{"compound": "gas-phase dissociation MoO2H(iPr-amd)⁺ (rearranged) → MoO2H⁺ (rearranged) + iPr-amd", "system": "iPr-amd: N,N'-diisopropylacetamidinato", "method": "ωB97M-V//ωB97X-D3(BJ)", "remark": "not checked against measurements", "energy of dissociation at 0 K [eV]": 6.22}
{"compound": "intermediate in the aqueous oxidation of the Si-Si bond of SiF-Si at a corner of a ten-atom cage cut from silicon and capped with H, as on a (111) face (a cluster model of silicon) by H2O2 with NH3", "system": "3 further explicit waters, etchant at 1 mol/L, its parts already together, multistep oxidation; at this point: adduct", "method": "ωB97M-V/SMD//B3LYP-D4", "Wiberg bond order (WBO) of the silicon–silicon bond to the leaving group": 0.76, "charge of the central Si in Knizia's intrinsic atomic orbital scheme [e]": 0.81, "partial charge on the leaving silicon from intrinsic atomic orbital analysis [e]": 0.05, "Si-O Wiberg bond order (new bond)": 0.44}